{"compound": "Pt6Y2B", "space_group": "Fm-3m, No. 225", "method": "hybrid DFT (HSE06)", "theoretical band gap [eV]": 0.0}